inverse spinel Zn2SnO4 in Imma; HSE06 (remark: or more); least vertical distance from the electrons' band to the next, near its edge, in HSE06: 3.00 eV
α-mercury(II) sulfide, carriers: electrons; a calculation of masses (PBEsol's bands fitted to HSE06's, with spin-orbit coupling); least vertical distance from the electrons' band to the next, near its edge, in HSE06: 1.75 eV